First-principles data

At the DFT (PBEsol) level, randomly placed Zr atoms on Al sites in Al (Fm-3m) (5.8 per 100 lattice sites) shows a typical nearest-neighbor distance d(Zr–Zr) of 3.58 Å, a typical nearest-neighbor distance from Zr to Al of 2.83 Å and a typical nearest-neighbor distance d(Al–Al) of 2.81 Å.

At the DFT (PBEsol) level, Zr randomly substituted for Si in nickel monosilicide (Pnma) (12.0 per 100 lattice sites, or 24% of the Si sites) (remark: the lattice partly rebuilt itself on relaxing; a cell changed shape, which a film might not allow; not fully relaxed) shows a typical nearest-neighbor distance d(Zr–Zr) of 3.23 Å, a typical nearest-neighbor distance from Zr to Si of 2.73 Å, a typical nearest-neighbor distance from Zr to Ni of 2.59 Å, a typical nearest-neighbor distance d(Si–Si) of 2.58 Å, a typical nearest-neighbor distance from Si to Ni of 2.24 Å and a typical nearest-neighbor distance d(Ni–Ni) of 2.48 Å.